According to DFT-PBEsol, K2TeCl6 (space group Fm-3m) has a calculated band gap of 2.2 eV. According to DFT-HSE06, an ultrathin sheet of WTe2 (bilayer, 180° twist, Te on top of Te) has a calculated band gap of 1.6 eV. According to DFT (LDA), 1T-TiS2 (space group P-3m1) has a calculated band gap of 0.0 eV. When it is measured, the optical gap is 0.7 eV (C6, 298 K, Ti1+xS2, x near 0). At the rVV10 level, a sheet of SnSb2Te4 (two layers, parallel, Te over Sb) shows a calculated band gap of 0.4 eV.